r2SCAN gives FeSbO4 in Cmmm a net moment of 0.0 μB/atom. AM05 predicts that CaAu2Cd in Fm-3m (on the lattice of CaPd2Cd) has a density of states within about 0.2 eV of the Fermi level of 0.361 states/eV per atom and a mean Fermi velocity of 9.946 10⁵ m/s. PBEsol predicts that MnZn3SeTe3 in Amm2 (at 4 GPa) has a lattice constant a of 4.180 Å, a lattice constant b of 8.221 Å, a lattice constant c of 11.75 Å, a density of 5.863 g/cm³ and a mean distance to the nearest neighbour of 2.490 Å. PBE gives Pt3Cu3SnSb in Pmm2, No. 25 a density of states within about 0.2 eV of the Fermi level of 0.469 states/eV per atom. GW (G0W0@PBE) gives BiSbS3 in R3m, No. 160 a calculated smallest direct gap of 0.884 eV. PBE gives MgZnO2 in R-3m, No. 166 an energy relative to the C2/m order of 0.534 meV/atom. rigid-ion Morse (force field) predicts that CoCr2O4 spinel (under biaxial strain of -1.6% in the (001) plane) has an energy relative to the unstrained cell of 4.014 meV/atom and a mean in-plane stress, positive in tension of -3.896 GPa. PW91 gives ScTaPd6 in P4/mmm, No. 123 (uniaxially strained by +4.5% along [001]) (remark: doubtful) a density of states within about 0.2 eV of the Fermi level of 0.237 states/eV per atom. r2SCAN gives NbWSSe3 in P3m1, No. 156 (remark: doubtful: it includes the strain energy of another functional's geometry) an energy of formation of -0.9 eV/atom. HSE06 predicts that Sr2ZrTiO6 in Fm-3m, No. 225 has a calculated band gap of 4.0 eV. LDA predicts that MoSiC2 in P63mc, No. 186 has a density of states within about 0.2 eV of the Fermi level of 0.351 states/eV per atom, a shear modulus (Hill average) of 105.5 GPa, a Young's modulus (Hill average) of 274.9 GPa, an elastic constant C11 of 389.8 GPa, an elastic constant C12 of 160.5 GPa and an elastic constant C13 of 130.0 GPa. PBE+D3(BJ) gives TiMoS3Se in P3m1, No. 156 (uniaxially strained by -0.5% along [11-20]) (remark: doubtful) a density of states within about 0.2 eV of the Fermi level of 0.188 states/eV per atom.